DFT results

* TiSi5N8 [No. 82], under an applied pressure of 3 GPa: hybrid DFT (HSE06) theoretical electronic band gap 4.3 eV
* MgTe2 [P63/mmc]: hybrid DFT (HSE06) theoretical electronic band gap 0.0 eV
* TiWRu2 [No. 123], -4.5% equibiaxial strain in (001), other strain components zero: DFT (PBEsol) theoretical electronic band gap 0.0 eV
* Cd2InGaO5 [No. 194], (10-10) plane strained biaxially by +0.8%: DFT (PBE) theoretical electronic band gap 0.2 eV